- tetragonal WB, ε = -4.5% along [001], all other strain components zero: r2SCAN mean distance to the nearest neighbour 2.085 Å, shortest distance from B to its first shell of neighbours 1.874 Å, longest distance from B to its first shell of neighbours 1.874 Å
- BaZrS3 [P63/mmc]: optB88-vdW (remark: doubtful: it includes the strain energy of another functional's geometry) energy of formation -2.03 eV/atom
- YIn2AlN4 [I4/mmm]: PET-OMAD-S (machine-learned potential) bulk modulus 176 GPa
- CoCd [P-6m2]: PBEsol density of states within about 0.2 eV of the Fermi level 1.263 states/eV per atom, mean Fermi velocity 2.423 10⁵ m/s, spin polarisation near the Fermi level -73.64 %, largest spin moment on one atom 1.533 μB
- SnZnO2 [P3m1], in the unit cell of HgZnO2: r2SCAN calculated smallest direct gap 0.820 eV
- InTe, 2D form: PBE electron affinity 3.91 eV
- ScLuF6 [P2/m]: PBE0 calculated smallest direct gap 8.695 eV
- Sn2GeSi5 [Cm]: HSEsol (remark: doubtful: the step to a band edge, which was taken from another method's bands, may not hold here) calculated smallest direct gap 0.245 eV